1. elemental tantalum (Im-3m), neutral Ta(i), supercell size: 32 atoms: r2SCAN largest atomic shift in the host crystal 0.595 Å
2. AlGa3In4N8 (Cm), neutral Cu(i), supercell size: 32 atoms: PBEsol largest atomic shift in the host crystal 0.696 Å
3. zinc-blende SiGe, neutral Ge(i), supercell size: 32 atoms: r2SCAN largest atomic shift in the host crystal 1.411 Å
4. NbTiB2 (Amm2), neutral V(B) (site 2 of 2), supercell size: 28 atoms: r2SCAN largest atomic shift in the host crystal 0.154 Å
5. Ba3SrSi8 (R32), neutral Ba interstitial, 24-atom cell: PBEsol largest atomic shift in the host crystal 1.455 Å
6. WSTe (P-3m1), neutral Li(i), -2.25% biaxial strain in the (0001) plane of the ordered structure, 24-atom supercell: PBE+D3(BJ) largest atomic shift in the host crystal 0.063 Å
7. ZrHfSi2O8 (I-4), neutral V(O) (site 1 of 2), supercell size: 24 atoms: PBEsol largest atomic shift in the host crystal 0.212 Å
8. ZrHf3O8 (Amm2), neutral V(O) (site 1 of 6), supercell size: 24 atoms: PBE largest atomic shift in the host crystal 0.091 Å